First-principles data

Calculations on an O atom (bonded to 3 Ga; 3.80 Å from the defect) at an O vacancy holding one H (charge +1; as H on metal; the missing O was bonded to 2 In and 1 Ga; nearest metals In at 2.0 Å, Ga at 2.0 Å, In at 2.1 Å, Ga at 3.0 Å and In at 3.5 Å) in low-density non-crystalline InGaZnO4 (mass density 5.24 g/cm³) with DFT-r2SCAN (remark: such values missed their lab check; a learned potential made the glass) yield a nuclear quadrupole coupling constant C_Q of ¹⁷O of 4.87 MHz and an asymmetry parameter η of the electric field gradient tensor of 0.40.